DFT results

PET-OMat-S (machine-learned potential) run on SrPdSb2O6 (R3) finished: V/N = 15.7 A^3/atom
DFT-r2SCAN run on CrGaF6 (R-3), on the lattice of CrAlF6 finished: magnetization M = 0.38 μB per atom
DFT-r2SCAN run on trigonal MnLaSbO6 (#149), at 6 GPa finished: magnetization M = 0.33 μB per atom
DFT-PBEsol run on langasite-type SnGa5La3O14, (0001) in-plane biaxial strain of -3% finished: CBM effective mass = 0.40 m_e
DFT-HSE06 run on double perovskite RuLuBa2O6, P-1 before relaxation (remark: not the ground state) finished: magnetization M = 0.30 μB per atom
DFT (LDA) run on MnPd2In (Fm-3m), +2% biaxial strain in the (001) plane finished: orbital moment of the most magnetic element = 0.020 μB, elastic strain energy = 0.447 meV/atom, avg. in-plane stress (+ = tension) = 0.609 GPa
DFT-PBEsol run on hexagonal TiCuPd intermetallic (#191), using the TiCuAu cell parameters finished: N(E) within ~0.4 eV of E_F = 1.044 states/eV per atom
HISS run on Mn2Co3Au3 (Pmmm) (remark: doubtful: it relaxed to a cell whose proportions differ from the given one's by over 8%) finished: calculated energy band gap = 0.00 eV
MACE-MPA-0 (machine-learned potential) run on orthorhombic RbNa2Bi intermetallic (#63) finished: bulk modulus = 9 GPa
DFT-HSE06 run on MnGe2 (I4/mcm) finished: N(E) within ~0.2 eV of E_F = 0.309 states/eV per atom, DOS spin polarization near E_F = -3.49 %, maximum site-projected spin moment = 2.907 μB
DFT-PBEsol run on orthorhombic vanadium tungsten oxide (VW3O8) (#71), under uniaxial strain of -3.6% in the [001] direction finished: N(E) within ~0.4 eV of E_F = 0.412 states/eV per atom, DOS spin polarization near E_F = 4.14 %, maximum site-projected spin moment = 0.960 μB, elastic strain energy = 25.96 meV/atom, uniaxial stress (tension positive) = -20.91 GPa
rMS-RPBEl run on MnFe5Al6 (P4/mmm), +2.25% shear strain between [110] and [001] finished: N(E) within ~0.4 eV of E_F = 0.924 states/eV per atom, DOS spin polarization near E_F = -61.55 %, maximum site-projected spin moment = 2.383 μB